Computed values

crystal, symmetry, case, functional, remark, result
α-Al2O3, "R-3c, #167", "Ir_i, total magnetic moment 0 μB for q = +1 and 1 μB for q = 0", DD-r2SCAN + one-dimensional multiphonon theory with HSE06 coupling, "one charge is never the lowest (negative U); from an extrapolated curve; depends on where the coupling is taken; such values missed their lab check badly, and real capture can be far faster", "electron-capture cross section of the +1 charge state at 300 K, direct multiphonon process 3.1e-16 cm²"
an O vacancy with added H near the interface of amorphous Al2O3 on amorphous SiO2, -, 0.6 Å into the amorphous Al2O3 from interface 1, hybrid DFT (HSE06), one site in one model; a lower structure may be missing; the passivant doesn't stay bonded at the defect; includes a wider rearrangement of the stack; an unsure charge correction; its depth differs with its charge; not checked against measurements, binding energy with respect to atomic H (positive = exothermic binding) at EF = EV of amorphous Al2O3 4.97 eV
underdense amorphous InGaZnO4 of density 4.75 g/cm³, -, "O atom (bonded to 1 In, 1 Ga and 1 Zn at 1.86 to 2.05 Å), quenched structure 7, no defects", LAK on r2SCAN geometries, such values missed their lab check; a learned potential made the glass, C_Q(¹⁷O) 3.66 MHz
"SiHCl3 + SiH2 → SiH3SiCl3 (insertion, gas phase)", -, -, ωB97M-V//ωB97X-D3(BJ), -, κ_Eck at 100 °C for the highest-lying TS 1; κ_Eck at 200 °C for the highest-lying TS 1; κ_Eck at 300 °C for the highest-lying TS 1; κ_Eck at 400 °C for the highest-lying TS 1